Computed values

crystal & method & remark & hopping diffusion barrier in the easiest direction [eV] \\
\hline
single Cu adatom on one pseudomorphic layer of Pt grown on Ru(0001) & r²SCAN+rVV10 & not checked against measurements; the added element's arrangement is assumed & 0.141 \\